Computed values

| Formula | Symmetry | Case | Functional | Remark | Result |
|---|---|---|---|---|---|
| ScTiO3 | #167 | at the lattice parameters of ScLuO3 | PBE | - | mean density of states in a window of roughly ±0.2 eV centred on EF 0.663 states/eV per atom; degree of spin polarisation around EF 99.90 %; largest local spin magnetic moment μ_spin 0.850 μB |
| PrSbTe | #129 | - | PBE | doubtful | mean density of states in a window of roughly ±0.2 eV centred on EF 1.662 states/eV per atom |
| BiNb2Ge2Sb | #99 | (100)-plane biaxial strain: +1.6%, cell clamped out of plane | LDA | - | mean density of states in a window of roughly ±0.2 eV centred on EF 0.306 states/eV per atom |
| Ru2PtNi | Cmmm | - | r²SCAN | - | mean density of states in a window of roughly ±0.2 eV centred on EF 1.456 states/eV per atom; Fermi-surface average of vF 3.666 10⁵ m/s |
| CoNiSn2 | #25 | uniaxial [100] strain of -1.2% | LDA | - | mean density of states in a window of roughly ±0.2 eV centred on EF 0.612 states/eV per atom; Fermi-surface average of vF 2.993 10⁵ m/s; degree of spin polarisation around EF -41.27 %; largest local spin magnetic moment μ_spin 0.356 μB |
| TiNiSi4 | #22 | - | LDA | - | mean density of states in a window of roughly ±0.2 eV centred on EF 0.604 states/eV per atom |
| TiTa3Mo4 | #35 | - | PBE | - | mean density of states in a window of roughly ±0.2 eV centred on EF 0.942 states/eV per atom |
| hcp In | - | - | optB88-vdW | doubtful: the k-mesh, or the interpolation on it, may be too coarse | mean density of states in a window of roughly ±0.2 eV centred on EF 0.470 states/eV per atom; Fermi-surface average of vF 12.55 10⁵ m/s |